First-principles data

| Compound | Space group | Functional | Result |
|---|---|---|---|
| AgCuRhO₄ | No. 74 | r2SCAN+U | mean net atomic charge of Ag from Bader analysis 0.85 e; mean net atomic charge of Cu from Bader analysis 1.20 e; mean net atomic charge of Rh from Bader analysis 1.68 e; mean net atomic charge of O from Bader analysis -0.93 e |
| Rb₄SrU₃S₁₂ | No. 229 | r2SCAN+rVV10 | mean net atomic charge of Rb from Bader analysis 0.85 e; mean net atomic charge of Sr from Bader analysis 1.50 e; mean net atomic charge of U from Bader analysis 2.18 e; mean net atomic charge of S from Bader analysis -0.95 e |
| NbFeGe | No. 189 | r2SCAN meta-GGA | mean net atomic charge of Nb from Bader analysis 1.05 e; mean net atomic charge of Fe from Bader analysis 0.00 e; mean net atomic charge of Ge from Bader analysis -1.04 e |
| RbCdI₃·H₂O | No. 9 | r2SCAN+rVV10 | mean net atomic charge of Rb from Bader analysis 0.86 e; mean net atomic charge of Cd from Bader analysis 0.80 e; mean net atomic charge of O from Bader analysis -1.22 e; mean net atomic charge of H from Bader analysis 0.59 e; mean net atomic charge of I from Bader analysis -0.54 e |
| Ni₂Pd | No. 139 | r2SCAN meta-GGA | mean net atomic charge of Ni from Bader analysis 0.13 e; mean net atomic charge of Pd from Bader analysis -0.26 e |
| ScCuAu₂ | No. 59 | r2SCAN meta-GGA | mean net atomic charge of Sc from Bader analysis 1.69 e; mean net atomic charge of Cu from Bader analysis 0.03 e; mean net atomic charge of Au from Bader analysis -0.86 e |
| Y₄In | No. 12 | r2SCAN meta-GGA | mean net atomic charge of Y from Bader analysis 0.56 e; mean net atomic charge of In from Bader analysis -2.24 e |
| Y3CoB7 | Cmcm | r2SCAN meta-GGA | mean net atomic charge of Y from Bader analysis 1.62 e; mean net atomic charge of Co from Bader analysis 0.23 e; mean net atomic charge of B from Bader analysis -0.73 e |
| NbVCrFe | No. 216 | r2SCAN meta-GGA | mean net atomic charge of Nb from Bader analysis 0.49 e; mean net atomic charge of V from Bader analysis 0.66 e; mean net atomic charge of Cr from Bader analysis -0.36 e; mean net atomic charge of Fe from Bader analysis -0.79 e |
| NaScSn₂Cl₈ | No. 10 | r2SCAN+rVV10 | mean net atomic charge of Na from Bader analysis 0.89 e; mean net atomic charge of Sc from Bader analysis 2.02 e; mean net atomic charge of Sn from Bader analysis 1.37 e; mean net atomic charge of Cl from Bader analysis -0.71 e |
| AgBiIn₄Se₈ | No. 160 | r2SCAN+rVV10 | mean net atomic charge of Ag from Bader analysis 0.36 e; mean net atomic charge of Bi from Bader analysis 1.18 e; mean net atomic charge of In from Bader analysis 1.23 e; mean net atomic charge of Se from Bader analysis -0.81 e |
| VW₂B₂ | No. 127 | r2SCAN meta-GGA | mean net atomic charge of V from Bader analysis 0.97 e; mean net atomic charge of W from Bader analysis 0.61 e; mean net atomic charge of B from Bader analysis -1.09 e |
| LiBaScF₆ | No. 163 | r2SCAN meta-GGA | mean net atomic charge of Li from Bader analysis 0.92 e; mean net atomic charge of Ba from Bader analysis 1.77 e; mean net atomic charge of Sc from Bader analysis 2.23 e; mean net atomic charge of F from Bader analysis -0.82 e |
| BaMgCr₂O₈ | No. 164 | r2SCAN meta-GGA | mean net atomic charge of Ba from Bader analysis 1.70 e; mean net atomic charge of Mg from Bader analysis 1.78 e; mean net atomic charge of Cr from Bader analysis 2.21 e; mean net atomic charge of O from Bader analysis -0.99 e |
| SrCuAlSi2 | I-4m2 | r2SCAN meta-GGA | mean net atomic charge of Sr from Bader analysis 1.34 e; mean net atomic charge of Cu from Bader analysis -0.25 e; mean net atomic charge of Al from Bader analysis 1.74 e; mean net atomic charge of Si from Bader analysis -1.41 e |
| YZrS | No. 129 | r2SCAN meta-GGA | mean net atomic charge of Y from Bader analysis 1.70 e; mean net atomic charge of Zr from Bader analysis -0.13 e; mean net atomic charge of S from Bader analysis -1.56 e |